Calculated properties

bare Mo(110) slab, reaction Mo(CO)6 → Mo(CO)5* + CO* at a full inhibitor layer of acetylacetone (enol) (bound by Hacac → C5H7O2* + ½ H2; 3.3 per nm²), supercell area of 1.54 nm² by rev-vdW-DF2//r²SCAN+rVV10 (remark: not checked against measurements) => energy of the adsorbed products relative to the separated reactants 0.71 eV
*TiCl₄ + *SiCl₃ → *TiCl₃ + *SiCl₄ on Si-terminated C54-type TiSi₂(111) by RPBE//rev-vdW-DF2 (remark: this method puts whole depositions too far uphill) => reaction energy with each species adsorbed separately -0.17 eV